First-principles data

We ran r²SCAN+U on CrNa₂KF₆ (Fm-3m, cubic) and found that its enthalpy of formation is -2.90 eV atom⁻¹. When Be(BF4)2 (P4/ncc) is calculated with r²SCAN, the atomic volume is 12.5 A^3/atom. We ran r²SCAN on Fe4Co8Ge3Si (Pm-3m) and found that its atomic volume is 11.4 A^3/atom. When AlB2-type titanium diboride is calculated with r²SCAN+rVV10, the enthalpy of formation is -1.13 eV atom⁻¹. In experiments on it, the formation enthalpy is -71 kcal/mol (C32, hexagonal). When Ba4Nb2O9 (Cm) is calculated with r²SCAN, the G-modulus is 32 GPa and the Young's modulus is 84 GPa. We ran GGA-PBE on GeSi2O6 (I-42m) and found that its magnetic moment is 0.00 Bohr magnetons per atom. We ran r²SCAN+U+rVV10 on Tl4MnBr6 (Im-3m) and found that its atomic volume is 36.2 A^3/atom. When BiCaCs (P4/nmm, tetragonal) (temperature: 300, doping: 20) is calculated with r²SCAN, the calculated band gap with SOC (negative for band overlap) is 1.27 eV. We ran r²SCAN+rVV10 on Al₂MnTe₄ (I-4, tetragonal) and found that its calculated minimum direct energy gap is 2.02 eV. When Co₄MnSc (F-43m, cubic) (double counting: fixed, kelvin: 600) is calculated with PBEsol+DMFT at 600 K with a fixed double counting, the magnetic-ion character at the poorer band edge in DMFT, set to 0 if gapless or if a wide band determines the gap is 0.0 %. We ran r²SCAN on Pd₈IrTm (P4/m, tetragonal) (remark: 4f moments left out; the magnetic order is undecided) and found that its magnetic moment is 0.05 Bohr magnetons per atom. We ran r²SCAN+rVV10 on CrNaK₂F₆ (Fm-3m, cubic) and found that its enthalpy of formation is -3.21 eV atom⁻¹. We ran HSE on ThCa₂I₆ (P2₁/m, monoclinic) and found that its calculated bandgap energy is 0.83 eV. We ran r²SCAN on L12 Pd3Sn (Pm-3m) and found that its bulk modulus K is 167 GPa. When RuCu₃KSe₄ (P2, monoclinic) is calculated with r²SCAN, the density is 4.90 g/cc, the decomposition energy (negative if stable) is 167 meV atom⁻¹, the cohesive energy is 3.58 eV atom⁻¹ and the density of states at the Fermi energy is 0.29 per eV per atom. We ran HSE on Na2LaYS4 (R-3m) and found that its calculated bandgap energy is 3.17 eV.